DFT results

| Compound | Case | Functional | Remark | Result |
|---|---|---|---|---|
| •N≡Ga3 dangling bond with an added F, near the interface of Si<sub>3</sub>N<sub>4</sub> on polar-face GaN | at a depth of 1.1 Å in GaN, measured from interface 2 between its N face (000-1) and Si<sub>3</sub>N<sub>4</sub> | r2SCAN meta-GGA | one site in one model; the site was built around H, so may be tight; a lower structure may be missing; not checked against measurements | F binding energy at fixed charge state q = 0 (free-atom reference, positive = bound) 2.57 eV; binding energy of F in the p-type limit (E<sub>F</sub> at the GaN VBM, free-atom reference, positive if bound) 2.57 eV |
| O vacancy with added F near the Al<sub>2</sub>O<sub>3</sub>/Al<sub>0.25</sub>Ga<sub>0.75</sub>N(0001) interface | Al<sub>0.25</sub>Ga<sub>0.75</sub>N(000-1)/a-Al<sub>2</sub>O<sub>3</sub>, N face, interface 2, distance 1.1 Å into a-Al<sub>2</sub>O<sub>3</sub> | HISS | one site in one model; the defect moves or rebonds away from this site; not checked against measurements | F binding energy at fixed charge state q = +1 (free-atom reference, positive = bound) 7.36 eV; BE w.r.t. free F atom (positive = bound, midgap E<sub>F</sub> in Al<sub>0.25</sub>Ga<sub>0.75</sub>N) 7.00 eV; binding energy with respect to free atomic fluorine for a Fermi level at the Al<sub>0.25</sub>Ga<sub>0.75</sub>N conduction-band edge (positive means favourable) 4.60 eV |